Computed values

1. hexagonal Mn₆NiBi₂ (space group #189), -3% biaxial strain parallel to (101̄0), zero out-of-plane strain: HSE03 density of states within about 0.2 eV of the Fermi level 0.205 states/eV per atom, largest spin moment on one atom 4.426 μB, energy relative to the unstrained cell 14.42 meV/atom, mean in-plane stress, positive in tension -4.099 GPa